Compound; Space group; Theory; Remark; Result
Pb5SnS4Se2; P-3m1; SOGGA; doubtful: it includes the strain energy of another functional's geometry; energy of formation -0.49 eV per atom
Fe3RuP4; C2; DFT-HSE06; -; calculated band gap 0.00 eV